Simulation summary

- reduced-density amorphous InGaZnO4 (ρ = 5.24 g cm⁻³), O atom (neighbours Ga at 1.79 Å (which has 4 O), Ga at 1.87 Å (5 O), Zn at 1.91 Å (4 O)), pristine, quenched model 3, 1 eV broadening, energies calibrated against the measured ZnO peak: r2SCAN with half a core hole (remark: such values missed their lab check; a learned potential made the glass) O K-edge absorption onset at a cross section of 0.25 Mb 533.07 eV, O K-edge XAS centroid (528–548 eV) 539.48 eV, O K-edge XAS peak position (1st of 2 peaks) 535.4 eV, absorption peak position E_peak at the O K edge (peak 2 of 2) 538.1 eV
- non-crystalline In-Ga oxide of metal composition In:Ga = 1:1, O atom (neighbours Ga at 1.81 Å (which has 4 O), In at 2.11 Å (6 O), In at 2.16 Å (6 O)), lower-energy rearrangement of defect-free quenched sample 2, with a broadening of 1 eV, photon energies calibrated to the peak measured for ZnO: r2SCAN with half a core hole (remark: such values missed their lab check; a learned potential made the glass) O K-edge absorption onset at a cross section of 0.25 Mb 531.82 eV, O K-edge XAS centroid (528–548 eV) 538.70 eV, O K-edge XAS peak position (1st of 3 peaks) 534.0 eV, absorption peak position E_peak at the O K edge (peak 2 of 3) 539.1 eV, hν at O K-edge XAS peak 3 of 3 541.6 eV